Task: estimate the r2SCAN+SOC result for hole carriers in rock-salt silver fluoride (remark: The undoped crystal's own electrons and holes change the coefficient by 10 μV/K or more up to 10²¹ per cm³ at 300 K, up to 10²¹ at 600 K and up to 10²¹ at 900 K, and the second set's often at heavier doping and lower temperature too. Those values hang on the overlap, and on giving electrons and holes the same relaxation time. r2SCAN can close a real gap. HSE06 gives these bands a gap of 1.31 eV).
Answer: S at carrier concentration 1e+18 cm⁻³ and T = 900 K 11 μV K⁻¹, S at carrier concentration 1e+19 cm⁻³ and T = 900 K 13 μV K⁻¹, S at carrier concentration 1e+20 cm⁻³ and T = 900 K 33 μV K⁻¹ and S at carrier concentration 1e+21 cm⁻³ and T = 900 K 162 μV K⁻¹

Task: estimate the HSE06+SOC result for negative charge carriers (e⁻) in Ga2GeO5 (Pnnm).
Answer: S at carrier concentration 1e+18 cm⁻³ and T = 900 K -491 μV K⁻¹, S at carrier concentration 1e+19 cm⁻³ and T = 900 K -296 μV K⁻¹ and S at carrier concentration 1e+20 cm⁻³ and T = 900 K -123 μV K⁻¹

Q: What does HSE06+SOC give for hole carriers in MgZr4O9 (C2/m) (remark: The holes are so heavy that they may hop rather than move in bands, which the calculation assumes)?
A: The S at carrier concentration 1e+18 cm⁻³ and T = 900 K is 807 μV K⁻¹, the S at carrier concentration 1e+19 cm⁻³ and T = 900 K is 610 μV K⁻¹, the S at carrier concentration 1e+20 cm⁻³ and T = 900 K is 413 μV K⁻¹ and the S at carrier concentration 1e+21 cm⁻³ and T = 900 K is 236 μV K⁻¹.

Q: What does HSE06+SOC give for negative charge carriers (e⁻) in Th3P4-type hafnium(IV) nitride?
A: The S at carrier concentration 1e+18 cm⁻³ and T = 900 K is -576 μV K⁻¹, the S at carrier concentration 1e+19 cm⁻³ and T = 900 K is -379 μV K⁻¹, the S at carrier concentration 1e+20 cm⁻³ and T = 900 K is -192 μV K⁻¹ and the S at carrier concentration 1e+21 cm⁻³ and T = 900 K is -62 μV K⁻¹.